Within r2SCAN, PrPt₂B₂C (I4/mmm, tetragonal) is found to have a PDOS(E_F) of praseodymium 5d orbitals per eV per atom of Pr of 0.58, a PDOS(E_F) of platinum 5d orbitals per eV per atom of Pt of 0.27, a PDOS(E_F) of boron 2p orbitals per eV per atom of B of 0.19 and a PDOS(E_F) of carbon 2p orbitals per eV per atom of C of 0.14.
La4N2TeSe2 (C2/m) was studied in r2SCAN+rVV10 shifted to the HSE06 gap, where its computed optical absorption onset relative to E_g equals 0.31 eV, its photon energy hν at the 10 per micron onset of direct absorption equals 3.30 eV, its direct absorption coefficient at 589 nm equals 4.3 per μm and its ideal solar cell efficiency η (thickness L = 0.5 μm, direct absorption) equals 20.6 %.
C₂H₁₂B₂N₂ (P2₁/c, monoclinic) was studied in r2SCAN+rVV10, where its electron occupation of the 2p subshell per nitrogen atom equals 4.0 and its DOS-weighted average of E − E_VBM over occupied N 2p states equals -5.76 eV.
V₆Sn₂C (P6̄2m, hexagonal) was studied in r2SCAN, where its net magnetic moment μ equals 0.00 μB per atom.
Within r2SCAN, CuAsF₆ (P3̄1c, trigonal) is found to have a conduction-band effective mass parallel to the ab plane of 0.57 m_0 and a c-axis electron effective mass of 0.63 m_0.
Within r2SCAN shifted to the HSE06 gap, Th₃PuO₈ (R3̄m, rhombohedral) is found to have a refractive index extrapolated to infinite wavelength of 2.11, an optical dielectric constant of 4.45, a n at 589 nm of 2.17, a long-wavelength birefringence of 0.051, a birefringence at 589 nm of 0.073 and a photon energy hν at the 1 per micron onset of direct absorption of 2.98 eV.
Ba₂SmUS₆ (P2₁/c, monoclinic) was studied in r2SCAN+rVV10, where its U-site m_spin magnitude (incl. SOC, excl. 4f moments) equals 1.12 μB.
PrMnGe (P4/nmm, tetragonal) was studied in r2SCAN, where its non-4f contribution to the total magnetic moment equals 0.00 μB per formula unit.
Within r2SCAN+U shifted to the HSE06 gap, xanthiosite (Ni₃(AsO₄)₂) is found to have a photon energy hν at the 1 per micron onset of direct absorption of 4.95 eV, a computed optical absorption onset relative to E_g of 0.63 eV, a photon energy hν at the 10 per micron onset of direct absorption of 5.31 eV, a direct absorption coefficient at 589 nm of 0.00 per μm and an ideal solar cell efficiency η (thickness L = 0.5 μm, direct absorption) of 0.0 %.
Cd(BF₄)Br (C2/m, monoclinic) was studied in r2SCAN+rVV10, where its principal EFG component V_zz at the Br site equals -25.0 ×10²¹ V/m², its Br-site field-gradient asymmetry parameter equals 0.75, its Br quadrupolar coupling constant C_Q (absolute value) equals 186 MHz and its frequency of the uppermost Br NQR line equals 102 MHz.
Within r2SCAN, Zr₃Ir₂PdIn₂Al (Amm2, orthorhombic) is found to have a bulk modulus B of 148 GPa.
Within r2SCAN, Ag₃Zn₄ (I4/mmm, tetragonal) is found to have a mean Bader atomic volume of silver of 17.4 Å^3 and a mean Bader atomic volume of zinc of 13.9 Å^3.
Ta₅Ga₂Sb (Fmmm, orthorhombic) was studied in r2SCAN, where its free-carrier plasma energy without interband screening equals 2.99 eV, its minimum unscreened plasma energy over polarizations equals 2.51 eV, its first (lowest) plasmon energy equals 20.14 eV, its α_s (opaque sample) equals 45 %, its luminous transmittance of a 10 nm thick film equals 21 % and its hyperbolic bandwidth equals 0.00 eV.
SrNbVO₆ (P3, trigonal) was studied in r2SCAN, where its modulus of elasticity in shear equals 43.0 GPa, its E-modulus equals 112 GPa, its Poisson ratio equals 0.30, its crystal density equals 4.42 g/cc, its bulk modulus under hydrostatic loading equals 87.0 GPa and its universal elastic anisotropy (A_U) equals 1.6.
Within r2SCAN, BaLaAl2Ge (Cmcm) is found to have an electron occupation of the 3p subshell per aluminum atom of 2.2, an aluminum 3p band centre (filled states only, Fermi level at zero) of -2.27 eV, an electron occupation of the 4s subshell per germanium atom of 1.5, a germanium 4s band centre (filled states only, Fermi level at zero) of -8.21 eV, an electron occupation of the 4p subshell per germanium atom of 3.6 and a germanium 4p band centre (filled states only, Fermi level at zero) of -1.95 eV.
CaV2O2F8 (C2/m) was studied in r2SCAN with spin–orbit coupling, where its spin splitting ΔE_VB equals 0.00 meV, its α (VB spin splitting) equals 0.00 eV Å, its CB spin splitting equals 0.00 meV and its conduction band spin splitting parameter α_c equals 0.00 eV Å.